formula & case & method & remark & band position (harmonic approximation) [cm-1] \\
\hline
OH-terminated α-cristobalite SiO$_{2}$(101) with 4.9 single Si-OH groups per nm² & band of the O-H stretch of hydrogen-bonded OH bonded to Si (one mode per cell) at the reacting site before the step O-HfCl3* + NH3 → O-HfCl2(NH2)* + HCl (earlier: HfCl4 binds at O-H and loses Cl as HCl), computational cell 1.6 nm² in area & PBEsol & such values missed their lab check in r2SCAN+rVV10 & 3441 \\